K2Tl3InBr6 (C2), +1.5% biaxial strain in the (001) plane | HSE06 | calculated lowest direct band-gap energy E_dir 3.283 eV
AgKO4Zn3 (Cm) | HSE06 | unit-cell parameter a 11.99 Å | cell parameter along the b axis 3.334 Å | unit-cell edge length c 8.473 Å | calculated density 5.472 g/cm³ | mean nearest-neighbour distance 2.058 Å | lattice angle β of the conventional cell 133.1 deg
Al6Ga3Hf2Zr (Fmmm), (001)-plane biaxial strain: +1.6% | vdW-DF | density of electronic states g(E) within roughly 0.4 eV on either side of the Fermi level 0.336 states/eV per atom | strain energy Es 6.708 meV per atom | mean in-plane stress (negative in compression) 3.511 GPa
Be2AgGaSe4 (I-42m) | HSE06 | calculated lowest direct band-gap energy E_dir 2.653 eV
Li2AgBiBr6 (R3), +2% biaxial strain in the (0001) plane | HSE06 | calculated lowest direct band-gap energy E_dir 3.970 eV
Al6CuIr (P4/mmm) | HISS+SOC | density of electronic states g(E) within roughly 0.2 eV on either side of the Fermi level 0.295 states/eV per atom
BrPZn2 (I-42d), -1.5% uniaxial strain parallel to [001] | r2SCAN | average Poisson strain 0.594 %
BMgPdRh2 (P4/mmm) | PBEsol | volume per atom 13.6 Å3/atom